DFT results

When the (10-10) surface plane of DyZn5 (P6/mmm, No. 191) (outermost layer half a plane of Zn, subsurface 2 Zn and, on the other side, outermost layer half a plane of Zn, subsurface DyZn) is calculated with r²SCAN, the mean surface energy is 1.40 J/m² and the mean tensile surface stress averaged over directions is 1.0 N/m.
When the (130) surface of BaPbSi2O6 (Cmcm) (ending in 2 O (out of Si2O2) over O, 2 Si (out of Si2O2) and Pb) is calculated with r²SCAN, the filled surface states above valence top is 0.13 eV and the tensile surface stress averaged over directions is -0.4 N/m.
When the (10-11) surface of ZrTiN2 (R-3m) (ending in half a plane of Zr over N) is calculated with r²SCAN, the work function is 2.8 eV.
When a pair made of a silicon-on-aluminum substitution and hydrogen in an interstitial position (Si_Al–H_i) in θ-Al2O3 (C2/m, No. 12) is calculated with PBE0, the binding energy (positive if they attract) (Si_Al(+1) + H_i(+1) → Si_Al–H_i(+2)) is -0.44 eV and the binding energy (positive if they attract) (Si_Al(+1) + H_i(-1) → Si_Al–H_i(0)) is 1.04 eV.
When the (001) surface plane of Zr3Cu (P4/mmm, No. 123) (outermost layer Zr, subsurface Cu) is calculated with r²SCAN, the work function is 3.9 eV.
We ran HSE on a pair made of a beryllium-on-gallium substitution and a zinc-on-gallium substitution (Be_Ga–Zn_Ga) in GaN and found that its metastable transition level above valence band (0/-1) is 0.40 eV and its metastable transition level below conduction band (0/-1) is 2.79 eV.
We ran r²SCAN on the (001) surface of SmEr3S6 (P21/m) (ending in S over Er) (remark: 4f levels left out) and found that its tensile surface stress averaged over directions is 0.8 N/m.
When the (110) surface plane of InNbF6 (Fm-3m, No. 225) (outermost layer 2 F, subsurface InNbF2, from the bulk band edges) is calculated with HSE, the ionization energy is 7.8 eV.